crystal, symmetry, case, method, interatomic distance of the most elongated Si-N neighbor pair at 0% strain in tension [Å], interatomic distance of the most elongated Si-N neighbor pair at 1% strain in tension [Å], interatomic distance of the most elongated Si-N neighbor pair at 2.5% strain in tension [Å], interatomic distance of the most elongated Si-N neighbor pair at 5% strain in tension [Å], interatomic distance of the most elongated Si-N neighbor pair at 7.5% strain in tension [Å], interatomic distance of the most elongated Si-N neighbor pair at 10% strain in tension [Å]
hexagonal silicon nitride, P6_3/m, "β-Si3N4-type structure, in tension along [10-11], other stresses relaxed", r2SCAN, 1.729, 1.735, 1.744, 1.762, 1.782, 1.806